Computed values

MS-PBEl run on HfTeH2 in R3m finished: volume = 13.6 Å³/atom
DFT-HSE06 run on ZnPbF6 in R-3, uniaxial strain ∥ [1-100]: +1% finished: computed band gap = 4.16 eV
optB88-vdW run on SrMgZnGa2 in I-4m2 (remark: without LO-TO splitting) finished: top optical phonon = 259 cm-1
DFT-HSE06 run on NaLiGeF6 in P312 finished: computed band gap = 8.89 eV
MS1 run on Na2PdH6 in Fm-3m finished: energy of formation = -0.27 eV/atom
DFT-PBEsol run on GeSi5 in I-4m2 (remark: without LO-TO splitting) finished: top optical phonon = 496 cm-1
rVV10 run on L12 Ni3Co finished: net moment = 0.92 μB/atom; vs observed: Co0.25Ni0.75 (alloy, fcc, Fm-3m): saturation moment per atom 0.876 μB (298 K)
DFT-PBEsol run on Li2MgCdSb2 in P-4m2 (remark: doubtful) finished: mean electronic relative permittivity = 12.19, long-wavelength refractive index (mean over directions) = 3.492
DFT-r2SCAN run on TaVSn in Imma, in the unit cell of TaVGa finished: lowest optical phonon at the zone centre (negative if imaginary) = 54.33 cm⁻¹
DFT-PBEsol run on Ca2SiTe4 in I-42m finished: mean electron mass = 0.62 m_e
DFT-HSE06 run on LiRuF6 in P312 finished: computed band gap = 3.53 eV
SevenNet-l3i5 (machine-learned potential) run on V3Ag in Cmmm finished: lowest optical phonon at the zone centre (negative if imaginary) = 47.36 cm⁻¹
DFT-r2SCAN run on SrIr2P2 in P3221 finished: lowest optical phonon at the zone centre (negative if imaginary) = 97.83 cm⁻¹
PBEsol+DMFT run on La6MnZnN2 in I4/mmm, +2.4% biaxial strain parallel to (110), zero out-of-plane strain finished: largest lasting moment of a d shell in the paramagnet = 3.766 μB, largest instantaneous moment of a d shell = 3.853 μB
optB88-vdW run on TiRuCN in P-3m1 finished: energy of formation = -0.32 eV/atom
DFT-r2SCAN run on SnGe3Si6 in I-4m2 finished: energy of formation = 0.07 eV/atom